When PbLuO2Cl [P21/m] is calculated with HSE06 hybrid DFT, the net magnetization is 0.00 μB/atom.
We ran r2SCAN meta-GGA on Cs3BiF6 [Fm-3m] and found that its E_f is -2.79 eV/atom.
We ran DD-r²SCANH with spin-orbit coupling on alpha′-gallium(III) sulfide [Cc] and found that its Eg^dir − Eg (DD-r2SCANH) is 0.00 eV.
When NaLu5Ti2O12 [P-1] is calculated with r²SCANh, the theoretical minimum direct energy gap is 4.60 eV and the calculated density is 8.40 g/cm³.
When LuYCl6 [P2_1/c] is calculated with r²SCAN+rVV10, the E_f is -2.63 eV/atom.
We ran r2SCAN meta-GGA on CuSi4P3 [Amm2] and found that its volume per atom is 18.4 Å3/atom.
When SrCa2F6 [Immm] is calculated with a fit to the RPA's screening (on r²SCAN's bands), the screening parameter μ is 1.50 Å⁻¹.
When RbInSn2Te6 [P1] is calculated with r²SCAN+rVV10, the volume per atom is 38.8 Å3/atom.